Computed values

* Ni16Ta6Ge3Si4 (space group I4/mmm, #139): DFT-r2SCAN mass per unit volume 11.07 g cm⁻³, energy relative to competing phases 4 meV atom⁻¹, cohesive energy (E_coh) 5.77 eV atom⁻¹, Fermi-level density of states 0.63 per eV per atom
* Au5MgBa3 (space group Pmmn, #59): DFT-r2SCAN mass per unit volume 9.06 g cm⁻³, energy relative to competing phases 7 meV atom⁻¹, cohesive energy (E_coh) 3.53 eV atom⁻¹, Fermi-level density of states 0.48 per eV per atom
* Pt3La (space group Pm-3m, #221): DFT-r2SCAN mass per unit volume 16.07 g cm⁻³, energy relative to competing phases 141 meV atom⁻¹, cohesive energy (E_coh) 6.13 eV atom⁻¹, Fermi-level density of states 0.58 per eV per atom
* bismuthinite (bismuth sulfide) (space group Pnma, #62): vdW-DF-cx mass per unit volume 7.02 g cm⁻³, energy relative to competing phases -70 meV atom⁻¹ [expt.: density = 6.78 g/cm³ (bismuthinite, natural mineral)]
* Mo6NbS8 (space group P1, #1): DFT-r2SCAN mass per unit volume 5.47 g cm⁻³, energy relative to competing phases 35 meV atom⁻¹, cohesive energy (E_coh) 5.08 eV atom⁻¹, Fermi-level density of states 0.17 per eV per atom
* Bi3Rh (space group Im-3, #204): r²SCAN+rVV10 mass per unit volume 10.74 g cm⁻³, energy relative to competing phases 1 meV atom⁻¹, cohesive energy (E_coh) 3.51 eV atom⁻¹, Fermi-level density of states 0.06 per eV per atom [expt.: Bi3Rh (Pnma): density = 11.34 g/cm³ (powder, 293 K, annealed at 250 C, immersion in CCl4)]
* SnGeAs2 (space group C2/m, #12): r²SCAN+rVV10 mass per unit volume 5.53 g cm⁻³, energy relative to competing phases 32 meV atom⁻¹, cohesive energy (E_coh) 3.45 eV atom⁻¹
* AlGa2Ir2Fe (space group P4/nmm, #129): DFT-r2SCAN mass per unit volume 12.43 g cm⁻³, energy relative to competing phases 121 meV atom⁻¹, cohesive energy (E_coh) 5.18 eV atom⁻¹, Fermi-level density of states 0.41 per eV per atom